Simulation summary

compound	symmetry	case	functional	remark	result
TaNbPt2Pd8 intermetallic	C2/m	under uniaxial strain of +3% in the [100] direction	vdW-DF-cx	-	average DOS within approximately ±0.4 eV of the Fermi level 0.633 states/eV per atom
In3Al2GaSb6 (indium aluminum gallium antimonide)	P31m	(0001) in-plane biaxial strain of +1.5%	vdW-DF-cx	-	computed VBM–CBM gap 0.00 eV
kotulskite (PdTe)	P63/mmc	-	DFT-r2SCAN	without LO-TO splitting	highest-frequency Γ mode without LO–TO splitting 167 1/cm
Pb5SSe2Te2	R3m	-	DFT-HSE06	-	computed VBM–CBM gap 0.87 eV
Sn3Ge4C	P3m1	+2% uniaxial strain along [0001], other dimensions held	PET-OMAD-S (machine-learned potential)	-	energy difference ΔE with respect to the unstrained lattice 3.748 meV atom⁻¹; uniaxial stress σ (positive in tension) 2.460 GPa
Ca6S5Se	C2/m	under uniaxial strain of -2% in the [100] direction	DFT-PBEsol	-	volume per atom 22.6 Å³ per atom
Ga3AlPSb3	Cm	-	DFT-HSE06	-	computed minimum vertical band gap 0.724 eV
Mo3W5 intermetallic	Pmm2	-	r²SCAN+SOC	-	volume per atom 16.1 Å³ per atom
SrIn2PbCl6 (strontium indium lead chloride)	R3	-	PET-MAD-S 1.6 (machine-learned potential)	-	formation energy -1.63 eV per atom
Pb5S2Te3	C2/m	-	DFT-PBEsol	doubtful: it relaxed to a cell whose proportions differ from the given one's by over 8%	formation energy -0.43 eV per atom
Au3AgZn4 intermetallic	R-3m	+1.12% [0001]/[11-20] shear strain	DFT-HSE06	-	computed VBM–CBM gap 0.00 eV
CdZn2S3	I-4m2	-	evGW0@r²SCAN	-	computed minimum vertical band gap 3.044 eV
AgCuGa2O4 (silver copper gallium oxide)	P-6m2	-	PET-OMat-S (machine-learned potential)	without LO-TO splitting	highest-frequency Γ mode without LO–TO splitting 697 1/cm
wurtzite zinc sulphide	-	uniaxial strain ∥ [1-100]: -4.5%, transverse dimensions constant	WC	-	energy difference ΔE with respect to the unstrained lattice 16.61 meV atom⁻¹; uniaxial stress σ (positive in tension) -6.060 GPa
CaHfN2 (calcium hafnium nitride)	P4/nmm	-	DFT-PBEsol	-	volume per atom 15.4 Å³ per atom
YGaV2O8 (yttrium gallium vanadium oxide)	I-4	-	HSEsol	-	computed VBM–CBM gap 3.30 eV